Calculations on a neutral vacant Zn site (site 1 of 3) in ordered Cd0.25Zn0.75O (P3m1) (32-atom cell, chemical potentials of the pure elements) with PBE yield an E_f of 5.08 eV.